compound  case  theory  remark  stable charge state q for any EF in the a-In2O3 gap [e]
V_O + Cl near the interface of a-HfO2 on a-In2O3  0.0 Å into the amorphous HfO2 from interface 1  r²SCAN  one site in one model; shallow levels aren't counted  1